Calculated properties

- tetragonal MgBe8C3N2 (space group I-4m2, No. 119): DFT (r2SCAN) density ρ 2.57 g/cm³, energy above the convex hull of competing phases 32 meV per atom, cohesion energy 5.20 eV atom⁻¹
- Al2WN4 (space group R-3): DFT (r2SCAN) average volume per atom 13.0 Å³/atom